crystal, space group, functional, remark, result, experiment
Tl3TaSe4 (thallium tantalum selenide), I-43m, GGA-PBE, -, volume 33 Å3/atom, -
CrB2 (chromium diboride), P63/mmc, GGA-PBE, -, calculated density 5.01 g/cm3; crystal binding energy relative to isolated atoms 5.82 eV per atom; electronic density of states at the Fermi level N(E_F) 0.17 per eV per atom, CrB2 (P6/mmm): density = 5.22 g/cm³ (pycnometry)
Ni3Mg5Sb, C2, r²SCAN, -, volume 17 Å3/atom, -
Fe2MnLi3F12, P21212, r2SCAN+U, the magnetic order is undecided, net spin moment 0.2 μB per atom, -
Au3AgNp2Ge4, P-4m2, r²SCAN, -, volume 20 Å3/atom, -
Ra2ScNbO6, R-3m, r²SCAN, -, volume 15 Å3/atom, -
Mo2FeBaO8, P-3m1, r²SCAN, -, volume 17 Å3/atom, -
La4Te3I, C2/m, r²SCAN, -, formation energy from the elements -1.7 eV per atom, -
Ti5BSb3, P63/mcm, r²SCAN, -, formation energy from the elements -0.7 eV per atom, -
Co2MnScC, P4/mmm, r²SCAN, -, largest local moment 3.59 μB; J_s 0.00 T; absolute value of the spin polarization at E_F 0.0 %; FM stabilisation energy against the most favourable competing order -6 meV per magnetic atom, -
ThCr2Si2-type Co2SrP2, I4/mmm, GGA-PBE, -, formation energy from the elements -0.8 eV per atom, -
α-antimony trioxide, -, r2SCAN+D3, -, net spin moment 0.0 μB per atom, -